| Crystal | Symmetry | Functional | Remark | Magnetic moment [μ_B/atom] |
|---|---|---|---|---|
| CaPb₃Sn | Cmmm | r²SCAN | - | 0.00 |
| Ti₂Be | I4/mcm | r²SCAN | - | 0.00 |
| NaBrO₂ | P2₁/c | r²SCAN | - | 0.00 |
| WI2F6 | Fmmm | optB86b-vdW | - | 0.00 |
| Sr₂ThSn₂As₄ | P3̄m1 | r2SCAN+rVV10 | - | 0.00 |
| K₂SbO₂(PO₄) | Pnma | r2SCAN+rVV10 | - | 0.00 |
| Nb3Sb2Se5 | I-43m | HSE06 | - | 0.00 |
| Na2AlBS4 | I-4 | r²SCAN | - | 0.00 |
| CaMg₄Pd | Cmcm | r²SCAN | - | 0.00 |
| Li₄Zn₃O₅ | C2 | HSE06 | - | 0.00 |
| SrPtGe₃ | I4mm | r²SCAN | - | 0.00 |
| SiSbH | Cmc2₁ | HSE06+D3 | - | 0.00 |
| GaAlO₃ | R3c | r²SCAN | - | 0.00 |
| BaPd₂P₂ | I4/mmm | r2SCAN+rVV10 | - | 0.00 |
| Sc₂Ta₄O₂Se₁₁ | P3̄m1 | r2SCAN+rVV10 | the magnetic order is undecided | 0.08 |
| Na₂PdP₂O₇ | P1̄ | r2SCAN+rVV10 | - | 0.00 |
| TcNiIr | Cmcm | r²SCAN | - | 0.00 |
| CsSbSe₂ | C2/c | r2SCAN+rVV10 | - | 0.00 |
| Ba2CuH6 | Fm-3m | r²SCAN | the magnetic order is undecided | 0.00 |
| SrZnO₂ | I4̄2d | HSE06 | - | 0.00 |
| SrThAu₂Ge₂ | P3̄m1 | PBEsol | - | 0.00 |
| KAlBr₄ | P2₁2₁2₁ | r²SCAN | - | 0.00 |
| Tb₃ONSe₂ | C2/m | r²SCAN | 4f moments left out | 0.00 |
| Na₂LiCu₃Se₃ | Imm2 | HSE06 | - | 0.00 |